{"compound": "dissociative electron capture by gaseous ZrCl2(OH)2 to form the ZrCl2(OH)⁻ anion and neutral OH", "method": "PBE0-D3(BJ)//ωB97X-D3(BJ)", "remark": "not checked against measurements", "0 K thermochemical limit for the reaction [eV]": 4.38}
{"compound": "gas-phase ion-pair formation e⁻ + GaMe2Cl → GaMe2⁺ + Cl⁻ + e⁻", "method": "ωB97M-V//ωB97X-D3(BJ)", "remark": "not checked against measurements", "0 K thermochemical limit for the reaction [eV]": 7.02}
{"compound": "gas-phase negative ion formation via e⁻ + MnO(OH) → Mn(OH)⁻ + O", "method": "B2GP-PLYP-D3(BJ)//ωB97X-D3(BJ)", "remark": "not checked against measurements", "0 K thermochemical limit for the reaction [eV]": 2.94}
{"compound": "gas-phase dissociative electron attachment e⁻ + Ni(iPr-amd) → Ni⁻ + iPr-amd", "system": "iPr-amd: N,N'-diisopropylacetamidinato", "method": "r2SCAN-D4//ωB97X-D3(BJ)", "remark": "not checked against measurements", "0 K thermochemical limit for the reaction [eV]": 2.23}
{"compound": "gas-phase ion-pair dissociation e⁻ + TaCl5(C2H4) → TaCl4(C2H4)⁺ + Cl⁻ + e⁻", "method": "ωB97M-V//ωB97X-D3(BJ)", "remark": "not checked against measurements", "0 K thermochemical limit for the reaction [eV]": 7.02}
{"compound": "SnH⁺ + Br + 2e⁻ channel in electron ionization of gaseous SnHBr", "method": "CCSD(T)//ωB97X-D3(BJ)", "remark": "not checked against measurements", "0 K thermochemical limit for the reaction [eV]": 10.57}
{"compound": "the gas-phase dissociative ionization e⁻ + TaCl4(NEtMe) → TaCl3(NEtMe)⁺ + Cl + 2 e⁻", "method": "B2GP-PLYP-D3(BJ)//ωB97X-D3(BJ)", "remark": "not checked against measurements", "0 K thermochemical limit for the reaction [eV]": 10.10}
{"compound": "gas-phase dissociative ionization e⁻ + InCl2(SMe) → InCl(SMe)⁺ + Cl + 2 e⁻", "method": "PBE0-D3(BJ)//ωB97X-D3(BJ)", "remark": "not checked against measurements", "0 K thermochemical limit for the reaction [eV]": 11.09}
{"compound": "NH3⁺ + BF2 + 2e⁻ fragmentation channel of gas-phase BF2(NH3) under electron impact", "method": "PBE0-D3(BJ)//ωB97X-D3(BJ)", "remark": "not checked against measurements", "0 K thermochemical limit for the reaction [eV]": 10.87}
{"compound": "F-loss channel giving CF3CCHF⁻ in DEA to gaseous CF3CF=CHF", "system": "parent molecule: (Z)-1,2,3,3,3-pentafluoropropene", "method": "B2GP-PLYP-D3(BJ)//ωB97X-D3(BJ)", "remark": "not checked against measurements", "0 K thermochemical limit for the reaction [eV]": 2.50}
{"compound": "Nb(SiH3)Cl3⁺ + Cl + 2e⁻ channel in electron ionization of gaseous Nb(SiH3)Cl4", "method": "PBE0-D3(BJ)//ωB97X-D3(BJ)", "remark": "not checked against measurements", "0 K thermochemical limit for the reaction [eV]": 10.99}
{"compound": "gas-phase EI fragmentation pathway CFBr + e⁻ → CBr + F⁺ + 2e⁻", "method": "CCSD(T)//ωB97X-D3(BJ)", "0 K thermochemical limit for the reaction [eV]": 22.26}